amorphous SiO2 with 4.1 OH per nm², Cl atom (in Cl2HSi; bonded to Si; one of 2 alike) of the adsorbed product of the step O-H* + SiHCl3 → O-SiHCl2* + HCl, coverage 0.69 per nm² by PBEsol ΔSCF on r2SCAN+rVV10 geometries (remark: its lab check passed, but had no case like this; one small patch, and a learned potential made the glass; the surface is metastable, as it has a lower form; the product may have lower forms) -> Cl 2p3/2 XPS peak position on a binding-energy scale zeroed at the adsorbate-free surface's vacuum level and calibrated with one measured line 206.10 eV